DFT results

DFT-HSE06 gives a (0 1 0) slab of CuInY₄ [P2₁/m, No. 11] (7.0 Å film) (remark: doubtful: it includes the strain energy of another functional's geometry) a surface energy σ of 1.09 J/m2. DFT-HSE06 gives AlPt13Pd2 [Amm2] (close pair) (remark: doubtful: it includes the strain energy of another functional's geometry) a pair interaction energy (negative = attractive) of 0.302 eV. DFT-HSE06 predicts that Na2MgCl2Br2 [Cmmm] has an atomic volume of 26.2 Å3/atom. DFT-HSE06 predicts that a thin (001)-oriented layer of Co₃Ru₂ (about 13 Å thick ({110} on the underlying cubic axes), with Cu for the outermost Ru) has a net magnetization of 1.28 μB/atom. r2SCAN+SOC gives a (0 1 0) slab of Cu₂InSSe₂ [Cc, No. 9] (17.6 Å film) an electronic density of states near the Fermi level (within about 0.2 eV) of 0.576 states/eV per atom. PET-MAD-S 1.6 (machine-learned potential) predicts that AlHfPt [P6̄2m, No. 189] has an atomic volume of 17.4 Å3/atom. HSEsol predicts that Mo₇N₈Ti [P6̄m2, No. 187] has an electronic density of states near the Fermi level (within about 0.4 eV) of 0.319 states/eV per atom. MACE-MPA-0 (machine-learned potential) predicts that Y5GaAl4 [P4/mmm] has a bulk modulus B of 64 GPa. DFT-HSE06 gives the point defect Hg(Al) (site 6 of 9) in Al₉Cu₂Pt₄ [P3m1, No. 156] (1 in 27) a substitution energy E_sub of 0.98 eV. DFT-r2SCAN predicts that a (1 1 0) slab of GePtSn [F4̄3m, No. 216] (8.8 Å film) has an electronic density of states near the Fermi level (within about 0.2 eV) of 0.306 states/eV per atom. r2SCAN+SOC gives a (1 1 0) slab of Mo₂RhV₃ [P4/mmm, No. 123] (6.4 Å film) (remark: doubtful: it includes the strain energy of another functional's geometry) a surface energy σ of 2.79 J/m2. HSE12 gives a (0 1 0) slab of AsBa₂GaSn [P2₁/m, No. 11] (6.9 Å film) an IP of 3.56 eV. HSEsol+SOC predicts that O₂Pb [Pnnm, No. 58] (remark: doubtful: the gap is so narrow that the bands may be crossed or inverted) has a calculated bandgap energy of 0.08 eV. Experiment gives O2Pb (β, P42/mnm) an optical gap of 1.7 eV. r2SCAN+D3(BJ) predicts that Hf₃SSe₇Ti [P3m1, No. 156] has a lattice parameter a of 3.691 angstrom and a lattice parameter c of 24.47 angstrom. DFT-PBEsol gives In substituting for Pb (next to 4 S and 2 Se) in PbSnSSe [P2/m] (1 in 8) (remark: doubtful) a substitution energy E_sub of 0.35 eV. DFT-HSE06 predicts that Pd substituting for Ag (site 1 of 2) in Ag4Al5 [P-1] (1 in 16) (remark: doubtful: it includes the strain energy of another functional's geometry) has a substitution energy E_sub of -1.78 eV. MACE-MPA-0 (machine-learned potential) gives the point defect Ru(Ir) in Al₂HfIr [Cmcm, No. 63] (1 in 8) a substitution energy E_sub of 0.86 eV. DFT-HSE06 gives a (0 0 1) slab of Ni₄PdS₈ [F4̄3m, No. 216] (4.7 Å film) a calculated bandgap energy of 0.55 eV. DFT-r2SCAN predicts that the point defect Co(Pt) (site 2 of 2) in Pt₃Si [Pnma, No. 62] (1 in 24) has an electronic density of states near the Fermi level (within about 0.4 eV) of 0.319 states/eV per atom, a spin polarisation near the Fermi level of -6.60 %, a net spin magnetic moment per cell of 1.694 Bohr magnetons and a largest single-site spin moment (m_max) of 1.829 Bohr magnetons. DFT-HSE06 predicts that C substituting for B in ZrCo3B2 [P6/mmm] (1 in 12) has a substitution energy E_sub of 1.23 eV. DFT-PBEsol predicts that a (0 0 1) slab of GeNi [P4/nmm, No. 129] (9.6 Å film) (remark: doubtful: the k-mesh, or the interpolation on it, may be too coarse) has a WF of 4.63 eV. PBEsol+D3 gives a (1 0 0) slab of CdMg₂Se₅Zn₂ [I4̄m2, No. 119] (4.1 Å film) an IP of 5.84 eV. DD-r2SCANH gives Br₂I₄Sn₃ [P3̄m1, No. 164] a calculated width of the largest electronic gap close to E_F of 2.693 eV and a calculated energy of the lowest unoccupied state relative to the highest occupied state of 2.693 eV. DFT-PBEsol predicts that the neutral point defect Sb(Ga) in AlGa₂PSb₂ [I4̄m2, No. 119] (30-atom cell, from the pure elements) has an E_f of 1.39 eV. DFT-PBEsol gives the point defect Cl(Se) in ordered YTe₀.₅Se₀.₅ [R3m, No. 160] (1 in 7) a substitution energy E_sub of 1.31 eV. N12-SX predicts that a (101̄0) slab of 2H delafossite AlCuO₂ (4.9 Å film) has a calculated minimum vertical band gap of 4.080 eV. evGW0@r2SCAN gives CdZn7SeTe7 [P1] a calculated width of the largest electronic gap close to E_F of 2.042 eV and a calculated energy of the lowest unoccupied state relative to the highest occupied state of 2.042 eV. DFT-PBEsol gives Ca₃Ge₂In₃Ir [P6̄2m, No. 189] a heat of formation of -0.56 eV per atom. DFT-PBEsol gives hexagonal Si₂W a lattice parameter a of 4.576 angstrom and a lattice parameter c of 6.602 angstrom. In the lab, Si2W (P6222) shows a = 4.61, c = 6.415 Å (hexagonal C40). DFT-r2SCAN predicts that the point defect Ru(Sn) in alpha-PbO2-type O₂Sn [Pbcn, No. 60] (1 in 8) (remark: doubtful: differences from other cells or methods may come from unequal k-meshes, smearings or other settings) has a largest single-site spin moment (m_max) of 1.309 Bohr magnetons. DFT-HSE06 gives ordered Sc₀.₈₇₅Al₀.₁₂₅N [Pmmm, No. 47] a calculated width of the largest electronic gap close to E_F of 1.073 eV and a calculated energy of the lowest unoccupied state relative to the highest occupied state of 1.073 eV. DFT-PBEsol gives Zn substituting for Mn in LaMnSiN [P4/nmm] (1 in 8) a substitution energy E_sub of 0.45 eV.